In₄Se₅S [I4̄m2, no. 119]; r2SCAN meta-GGA; calculated VBM–CBM gap: 0.76 eV
Ni₂Ge [P4/nmm, no. 129]; revTPSS; calculated VBM–CBM gap: 0.00 eV
AlLiC [F4̄3m, no. 216]; DD-r2SCANH; calculated VBM–CBM gap: 1.94 eV
Zn₃BiBa₅KGe₅O₂₁ [P2, no. 3]; HSE06 hybrid DFT; calculated VBM–CBM gap: 2.64 eV
HfPbO₄ [Cmmm, no. 65]; HSE06 hybrid DFT; calculated VBM–CBM gap: 2.54 eV
Ta₃₂BeSr₇O₈₈ [P3, no. 143]; HSE06 hybrid DFT; calculated VBM–CBM gap: 5.03 eV
NH₆Mg₃AlSi₃O₁₂ [P2₁, no. 4]; HSE06 hybrid DFT; calculated VBM–CBM gap: 6.37 eV
Cs₁₆Li₁₆Co₇O₃₂S [P1, no. 1]; r2SCAN+U; calculated VBM–CBM gap: 0.72 eV